| Crystal | Symmetry | Method | Volume [Å³ per atom] |
|---|---|---|---|
| Ga<sub>4</sub>Ti<sub>3</sub>HfSb<sub>4</sub> | I4mm, #107 | PET-OMat-S (machine-learned potential) | 20.0 |